First-principles data

Formula & Case & Theory & Remark & E$_t$ − E$_v$ (+1/0), a-La$_2$O$_3$ [eV] & Depth of the (+1/0) defect level below the conduction band edge of amorphous La$_2$O$_3$ [eV] & E$_t$ − E$_v$ (+1/0), a-HfO$_2$ [eV] & Depth of the (+1/0) defect level below the conduction band edge of amorphous HfO$_2$ [eV] \\
\hline
oxygen vacancy near the a-La$_2$O$_3$/a-HfO$_2$ interface & 3.5 Å deep in the a-La$_2$O$_3$ layer measured from interface 2, bonded to 4 La & DFT-HSE06 & one site in one model; a lower electronic state wasn't relaxed; includes a wider rearrangement of the stack; not converged with the cell's size; this method missed its lab check & 3.70 & 1.02 & 4.43 & 1.13 \\